DFT results

Task: estimate the r2SCAN molecular dynamics result for the recoil ejection of Mg from the surface of initially bare MgO(100), then modified (O replaced by 2 F: 5.7 per nm²) (kick along the outward normal to the Mg atom, which has 1 Mg-O and 4 Mg-F bonds to the surface and lies 0.16 Å below the highest atom, 1.41 nm² cell at 0 K, one trajectory after a recoil of 13.44 eV).
Answer: restoring force on Mg at 53.37 fs 1.35 eV/Å, restoring force on Mg at 68.48 fs 0.73 eV/Å and restoring force on Mg at 82.92 fs 0.37 eV/Å